Computed values

## C1 (CaF2-type) CoSi2 with Mo substituted on Co sites at the Σ11 (113)[1-10] symmetric tilt grain boundary, Co-site substitution at the loosest site, GB area per solute 0.94 nm²
r2SCAN results
remark: not checked against measurements
segregation energy from substitutional solution in the CoSi2 bulk (negative when the solute is bound): -1.75 eV